Ba₃Rb₂I₈ [C2/m, No. 12] by r2SCAN+rVV10 -> cell volume per atom 56 A^3/atom
BaH2Cl4 [Fddd] by r²SCAN -> r2SCAN band gap without spin-orbit coupling 6.11 eV
Cu₃Pt₄Hf [I4/mmm, No. 139] by r²SCAN -> bare intraband plasma frequency ħω_p 4.10 eV, smallest eigenvalue of the unscreened plasma frequency tensor 3.64 eV, solar energy absorption of an opaque layer 40 %, luminous transmittance of a 10 nm thick film 18 %, width of the hyperbolic frequency range 0.00 eV, average interband ε₂ between 800 and 2500 nm 47
AlTaPt₂ [P4/mmm, No. 123] by r²SCAN -> Fermi-level DOS projected onto Pt 5d orbitals (per eV per Pt atom) 0.44, Fermi-level DOS projected onto Ta 5d orbitals (per eV per Ta atom) 0.89, Fermi-level DOS projected onto Al 3p orbitals (per eV per Al atom) 0.25
Pd₂Ba₃Sb₄ [C2/m, No. 12] by r2SCAN+rVV10 -> interband contribution to ε_2 at 0.5 eV 8.2, interband contribution to ε_2 at 0.75 eV 7.3, interband contribution to ε_2 at 1 eV 9.5, interband contribution to ε_2 at 1.25 eV 12, interband contribution to ε_2 at 1.5 eV 17, interband contribution to ε_2 at 2 eV 14
Cu₂Sr₂O₅ [Ima2, No. 46] by r²SCAN -> magnetic moment per atom 0.0 μ_B/atom
Ag₆SiO₈S [I4₁/amd, No. 141] by HSE06 with spin–orbit coupling -> m_h* in the heaviest direction 1.4 m_0, hole density-of-states effective mass 1.2 m_0, valence band effective density of states N_v at 300 K 3.4e+19 per cm³
GdCsSiS₄ [P2₁2₁2₁, No. 19] by r2SCAN+rVV10 shifted to the HSE06 gap -> direct absorption onset at α = 1 μm⁻¹ 3.93 eV, computed optical absorption onset relative to E_g 0.04 eV, direct absorption onset at α = 10 μm⁻¹ 4.52 eV, α_dir(589 nm) 0.00 per μm, ideal solar cell efficiency for a 0.5 μm thick absorber with direct absorption only 0.1 %
Ta6RuRh5 [Immm] by r²SCAN -> Fermi-level DOS including spin-orbit effects 0.75 per eV per atom, spin-orbit-corrected cohesive energy E_coh 6.92 eV per atom
UAgCsTe₃ [Cmcm, No. 63] by r2SCAN+rVV10 -> magnetic moment per atom 0.0 μ_B/atom
USr₂Rb₃Te₆ [C2/m, No. 12] by r2SCAN+rVV10 -> E above hull 0.0 meV atom⁻¹, E_coh per atom 3.75 eV per atom, crystal density 4.98 g/cc, formation energy with SOC -1.470 eV per atom
UMgF₆ [Fm3̄m, No. 225] by r2SCAN+U -> ΔE to next VB (same spin) 0.20 eV
AgCu₃Sr₄ [Pmm2, No. 25] by r²SCAN -> bare intraband plasma frequency ħω_p 4.15 eV, smallest eigenvalue of the unscreened plasma frequency tensor 3.11 eV, energy of the lowest plasmon mode 5.24 eV, plasmonic FOM (−Re ε/Im ε) at 633 nm 0.82, solar energy absorption of an opaque layer 37 %, luminous transmittance of a 10 nm thick film 45 %
Co₃Fe₄ [R3̄m, No. 166] by r²SCAN -> width of the hyperbolic frequency range 0.00 eV, average interband ε₂ between 800 and 2500 nm 26
Zr₅Ge₃O [P6₃/mcm, No. 193] by r²SCAN (remark: metallic, and in good metals electrons carry most of the heat) -> Pugh's ratio B/G 1.63, P-wave velocity V_P 6.13 km s⁻¹, transverse sound velocity 3.56 km s⁻¹, average speed of sound 3.95 km s⁻¹, Debye temperature 455 K, minimum lattice thermal conductivity 1.1 W/m-K
Sc2S3 [Fddd] by r²SCAN -> B_0 62 GPa